First-principles data

1. SrCaNb2O6 (space group P4/mmm, no. 123): optB86b-vdW calculated electronic band gap 0.00 eV